## MoSi2 (space group Pnma), (001) surface, 16.7 Å film
GGA-PBEsol results
surface energy: 2.89 J/m²

## (100) CuF4Pb surface (space group No. 12), 11.7 Å thick
optPBE-vdW results
net magnetization: 0.17 μB/atom

## F6GaK2Tl (space group No. 148)
WC results
calculated maximum gap around the Fermi energy: 4.849 eV
calculated HOMO-LUMO energy gap ΔE_HL: 4.849 eV

## GeSiC (space group P1)
GFN1-xTB (tight binding) results
density of states within about 0.4 eV of the Fermi energy: 0.156 states/eV per atom